First-principles data

The reaction [C4H9S]* + Ru(EtCp)2 → EtCp* + [C4H9S]Ru(EtCp) (Ru(EtCp)2 = bis(ethylcyclopentadienyl)ruthenium) at a full inhibitor layer of butanethiol (bound by BuSH → C4H9S* + ½ H2; 6.1 per nm²), less one molecule per cell, on bare Cu(111) (1.48 nm² cell, gas at 10 Pa) was studied in transition-state theory on r²SCAN+rVV10 (remark: not checked against measurements; a higher saddle may lie on the way; an inhibitor lifts off the surface, over an unknown barrier; an unconfirmed saddle; includes a rearrangement of the surface; the top may be a constrained point on the way into the layer; with estimated vibrations), where its log10 of the site-normalized net reaction rate in s⁻¹ at 150 °C, with competing channels neglected equals -27.0, its log10 of the site-normalized net reaction rate in s⁻¹ at 250 °C, with competing channels neglected equals -21.2 and its log10 of the site-normalized net reaction rate in s⁻¹ at 350 °C, with competing channels neglected equals -17.6.
The reaction [C2H3O2]* + Ta(NMe2)5 → NMe2* + [C2H3O2]Ta(NMe2)4 (Ta(NMe2)5 = pentakis(dimethylamido)tantalum) at a full inhibitor layer of acetic acid (bound by AcOH + OH* → C2H3O2* + H2O; 0.7 per nm²) on methyl-terminated amorphous SiO2 with residual OH (2.8 Si-CH3 and 1.4 OH per nm²), a model of SiOCH (in-plane cell area 1.45 nm², pressure of the gas 10 Pa) was studied in transition-state theory on ωB97M-V//r²SCAN+rVV10 (remark: not checked against measurements; one patch of a glass that a learned potential made; the slab may have a lower form; with estimated vibrations), where its log10 of the site-normalized net reaction rate in s⁻¹ at 150 °C, with competing channels neglected equals -17.0, its log10 of the site-normalized net reaction rate in s⁻¹ at 250 °C, with competing channels neglected equals -14.2 and its log10 of the site-normalized net reaction rate in s⁻¹ at 350 °C, with competing channels neglected equals -12.2.
Within transition-state theory on optB88-vdW//r²SCAN+rVV10, the reaction Mo(CO)6 → Mo(CO)5* + CO at a full inhibitor layer of benzotriazole (bound by benzotriazole + NH2* → C6H4N3* + NH3; 3.4 per nm²) on amorphous Si3N4 with 4.3 NH2 and 4.3 NH per nm² (1.16 nm² cell, gas at 10 Pa) (remark: not checked against measurements; a higher saddle may lie on the way; from a constrained structure, not a true saddle; its edge-sharing tetrahedra may be unusually reactive; one patch of a glass that a learned potential made; the constraint may raise the top; the slab has a lower form; with estimated vibrations) is found to have a log10 of the site-normalized net reaction rate in s⁻¹ at 150 °C, with competing channels neglected of -32.2, a log10 of the site-normalized net reaction rate in s⁻¹ at 250 °C, with competing channels neglected of -26.1 and a log10 of the site-normalized net reaction rate in s⁻¹ at 350 °C, with competing channels neglected of -22.0.
The reaction BuSH → SBu* + H* (by S-H scission; BuSH = butanethiol) on amorphous HfO2 with 6.7 F per nm² (1.19 nm² cell, gas at 10 Pa) was studied in transition-state theory on ωB97M-V//r²SCAN+rVV10 (remark: r2SCAN+rVV10 missed its lab check on sticking probabilities; includes a rearrangement of the surface; one patch of a glass that a learned potential made; the product can fall back, so it assumes a further step that takes 1 s; the slab has a lower form; with estimated vibrations), where its log10 of the site-normalized net reaction rate in s⁻¹ at 150 °C, with competing channels neglected equals -11.0, its log10 of the site-normalized net reaction rate in s⁻¹ at 250 °C, with competing channels neglected equals -10.5, its log10 of the site-normalized net reaction rate in s⁻¹ at 350 °C, with competing channels neglected equals -11.1 and its log10 of the site-normalized net reaction rate in s⁻¹ at 450 °C, with competing channels neglected equals -11.5.
Within transition-state theory on rev-vdW-DF2//r²SCAN+rVV10, the reaction MoOF4 → MoF4* + O* at a full inhibitor layer of acetylacetone (enol) (bound by Hacac → C5H7O2* + ½ H2; 2.7 per nm²) on bare W(110) slab (in-plane cell area 1.48 nm², pressure of the gas 10 Pa) (remark: not checked against measurements; from a constrained structure, not a true saddle; the adsorbed precursor is ionized, so this holds only at about one per cell; the product can fall back, so it assumes a further step that takes 1 s; with estimated vibrations) is found to have a log10 of the site-normalized net reaction rate in s⁻¹ at 250 °C, with competing channels neglected of -9.9, a log10 of the site-normalized net reaction rate in s⁻¹ at 400 °C, with competing channels neglected of -8.7 and a log10 of the site-normalized net reaction rate in s⁻¹ at 550 °C, with competing channels neglected of -9.5.
Within transition-state theory on rev-vdW-DF2//r²SCAN+rVV10, the reaction C3H9Si* + H2O → C3H10OSi + H* at a full inhibitor layer of (dimethylamino)trimethylsilane (bound by SiMe3(NMe2) + H* → SiC3H9* + C2H7N; 2.7 per nm²) on amorphous Al2O3 surface with an OH density of 7.2 nm⁻² (in-plane cell area 1.11 nm², pressure of the gas 10 Pa) (remark: r2SCAN+rVV10 missed its lab check on layers' densities and losses; a higher saddle may lie on the way; a lower path may exist; one patch of a glass that a learned potential made; the slab has a lower form; with estimated vibrations) is found to have a log10 of the site-normalized net reaction rate in s⁻¹ at 150 °C, with competing channels neglected of -10.7, a log10 of the site-normalized net reaction rate in s⁻¹ at 250 °C, with competing channels neglected of -8.5, a log10 of the site-normalized net reaction rate in s⁻¹ at 350 °C, with competing channels neglected of -7.1 and a log10 of the site-normalized net reaction rate in s⁻¹ at 450 °C, with competing channels neglected of -6.0.
Within transition-state theory on rev-vdW-DF2//r²SCAN+rVV10, the reaction HfCp(NMe2)3 → Hf(C5H5)(NMe2)2* + NMe2* (HfCp(NMe2)3 = (cyclopentadienyl)tris(dimethylamido)hafnium) at a full inhibitor layer of trimethylamine (bound by NMe3 → C3H8N* + ½ H2; 3.2 per nm²), less one molecule per cell, on bare Ru(0001) (1.57 nm² cell, gas at 10 Pa) (remark: not checked against measurements; an unconfirmed saddle; the inhibitors move aside, over an unknown barrier; the product can fall back, so it assumes a further step that takes 1 s; with estimated vibrations) is found to have a log10 of the site-normalized net reaction rate in s⁻¹ at 150 °C, with competing channels neglected of -34.7, a log10 of the site-normalized net reaction rate in s⁻¹ at 250 °C, with competing channels neglected of -32.0 and a log10 of the site-normalized net reaction rate in s⁻¹ at 350 °C, with competing channels neglected of -30.1.
The reaction SiMe3Cl → SiMe3* + Cl* (SiMe3Cl = chlorotrimethylsilane) on bare Mo(110) slab (in-plane cell area 1.12 nm², pressure of the gas 10 Pa) was studied in transition-state theory on r²SCAN+rVV10 (remark: this method missed its lab check on sticking probabilities), where its log10 of the site-normalized net reaction rate in s⁻¹ at 150 °C, with competing channels neglected equals 4.3, its log10 of the site-normalized net reaction rate in s⁻¹ at 250 °C, with competing channels neglected equals 3.8, its log10 of the site-normalized net reaction rate in s⁻¹ at 350 °C, with competing channels neglected equals 3.4 and its log10 of the site-normalized net reaction rate in s⁻¹ at 450 °C, with competing channels neglected equals 3.0.